Calculated properties

formula  space group  system  functional  remark  IP [eV]
Ga3 N1 O3(10-10) surface  R-3m  -  r2SCAN  -  7.0
PrScO3  Pnma  (121) surface  r2SCAN  4f levels left out  6.1
Ag1 As1 In2 S2(001) surface  I-4m2  -  r2SCAN  -  5.5
Mg3ZnSe4  Pmn21  (010) surface  r2SCAN  -  6.4
Al1 Ge1 Te3(0001) surface  P-31m  -  r²SCAN+D4  -  5.5
SrBi2O6  P-31m  (0001) surface  r2SCAN  -  5.6
AgRhS2  R-3m  (01-12) surface  r²SCAN+rVV10  -  5.6
Ca1 Nb2 O21 P6(110) surface  C2/m  -  r2SCAN  -  7.8